Calculated properties

r²SCAN+rVV10 gives Al1 Ca1 Ga1 S2 Se2 (space group P21) a directionally averaged hole effective mass (harmonic mean) of 1.253 m₀ and an excess enthalpy over a mechanical mixture of Cmcm CaGaAlS4 and Cmcm CaGaAlSe4 of 5.924 meV/atom.
PET-OMat-S (machine-learned potential) gives Ca1 Pb1 S2 (space group R-3m) a wavenumber of the lowest-lying optical phonon at the Brillouin zone centre (negative if imaginary) of 67.79 cm⁻¹.